{"compound": "Sr3CaBi6", "space_group": "C2", "method": "MACE-MPA-0 (machine-learned potential)", "bulk elastic modulus [GPa]": 36}